DFT results

With r²SCAN, we obtain for an O vacancy with 2 Al in place of 2 Hf beside it near the interface of monoclinic HfO2(001) on amorphous SiO2 (0.7 Å into the monoclinic HfO2 from interface 1) (remark: one site in one model; a metastable level in HSE06; involves a charge at which the stack's own anions bond to each other; the same calculation in HSE06 missed its lab check) a transition level above valence band of monoclinic HfO2 (+2/+1) of 0.40 eV.